Calculated properties

[DD-PBE0 on HSE06 geometries] Si, pair made of a Mn interstitial defect and B at a substitutional site, charge 0, spin 2, about Cs symmetry, nucleus: B with 4 Si at 2.08 to 2.15 Å and 1 Mn at 2.25 Å, part of the defect, 2.25 Å from the atom with the most spin: isotropic ¹¹B hyperfine coupling a = -5.17 MHz, axial ¹¹B hyperfine coupling b (A∥ = a + 2b) = 0.77 MHz, quadrupole coupling eQVzz/h of ¹¹B = -0.53 MHz, net spin on the atom (in its Voronoi cell) = 0.063 electrons
[r²SCAN on HSE06 geometries] BN (F-43m), interstitial N, charge 0, spin 1/2, about D2 symmetry, nucleus: B with 4 N at 1.55 to 1.56 Å, 6.03 Å from the atom with the most spin, mean of 4 alike (remark: in a test radical the isotropic part was over 25% off the all-electron value): isotropic ¹¹B hyperfine coupling a = 2.23 MHz, axial ¹¹B hyperfine coupling b (A∥ = a + 2b) = 0.10 MHz
[PBEsol on HSE06 geometries] 4H-CSi (P6₃mc), B interstitial defect, 4H polytype, charge +2, spin 1/2, about C3v symmetry, nucleus: B with 3 C at 1.66 to 1.67 Å and 3 Si at 2.15 Å, part of the defect and with the most spin: isotropic ¹¹B hyperfine coupling a = 207 MHz, axial ¹¹B hyperfine coupling b (A∥ = a + 2b) = 24.6 MHz, quadrupole coupling eQVzz/h of ¹¹B = -0.32 MHz, net spin on the atom (in its Voronoi cell) = 0.370 electrons
[PBEsol on HSE06 geometries] quartz (O₂Si) (P3₂21), pair made of B substituting for Si and B substituting for Si, charge -1, spin 1/2, about C1 symmetry, nucleus: B with 4 O at 1.43 to 1.59 Å, part of the defect, 1.59 Å from the atom with the most spin: isotropic ¹¹B hyperfine coupling a = -13.2 MHz, axial ¹¹B hyperfine coupling b (A∥ = a + 2b) = 2.57 MHz, quadrupole coupling eQVzz/h of ¹¹B = 0.86 MHz, net spin on the atom (in its Voronoi cell) = -0.010 electrons
[DD-PBE0 on HSE06 geometries] sinoite (N₂OSi₂), B substituting for Si, charge 0, spin 1/2, about C1 symmetry, nucleus: B with 1 O at 1.45 Å and 3 N at 1.56 to 1.70 Å, part of the defect, 1.7 Å from the atom with the most spin: isotropic ¹¹B hyperfine coupling a = -11.9 MHz, axial ¹¹B hyperfine coupling b (A∥ = a + 2b) = 1.80 MHz, quadrupole coupling eQVzz/h of ¹¹B = 1.38 MHz, net spin on the atom (in its Voronoi cell) = -0.013 electrons